1. Y2Se3 (P21/m): r²SCAN+rVV10 nearest neighbours (Y–Se) 2.74 Å
2. yttrium indium selenide YInSe3 (R3m): r²SCAN+rVV10 shear modulus 18.5 GPa, Young's modulus 47.4 GPa, Poisson ratio 0.28, density 5.12 g/cm³, hydrostatic bulk modulus 34.2 GPa, universal anisotropy index 1.2
3. scandium ruthenium indium silicide Sc3RuIn3Si2 (P-62m): r²SCAN unscreened plasma energy of free electrons 2.51 eV, least unscreened plasma energy over polarisations 2.40 eV, lowest plasmon 14.06 eV, sunlight absorbed by an opaque piece 50 %, daylight through a 10 nm film 20 %, width of hyperbolic range 0.00 eV
4. Tl3MnV2F9 (P-3m1): r²SCAN+U electrons per atom (filled shells, V 3d) 3.4, band centre from the valence band top (filled shells, V 3d) -0.70 eV, electrons per atom (filled shells, F 2p) 5.7, band centre from the valence band top (filled shells, F 2p) -6.03 eV